Computed values

Ga/P-codoped Hf0.5Zr0.5O2 in the antipolar Pbca phase, 6.25 cation% Ga and 6.25 cation% P, zero external stress, random alloy modelled by one Hf14Zr14Ga2P2O64 SQS; r²SCAN+rVV10; effective coordination number of phosphorus: 4.0; mean bond length of phosphorus atoms: 1.561 Å; effective coordination number of oxygen: 3.0; mean bond length of oxygen atoms: 2.046 Å
reaction MoCp2Cl2* + O* → Mo(cyclo[CCHCHCHCH])CpCl2* + OH* on Mo(110) precovered with 9.1 O per nm², cell cross-section 1.75 nm^2; harmonic transition-state theory on optB88-vdW//rev-vdW-DF2 (remark: the same calculation in rev-vdW-DF2 missed its lab check on clean surfaces' barriers; the barrier may be far too high, as the path may not begin at the reactant's lowest pose; may be too fast, as any rise to the separated fragments isn't counted); log10 of the forward rate constant in s⁻¹ at 200 °C, per site at unit coverages: -4.0; log10 of the forward rate constant in s⁻¹ at 300 °C, per site at unit coverages: -1.0; log10 of the forward rate constant in s⁻¹ at 400 °C, per site at unit coverages: 1.2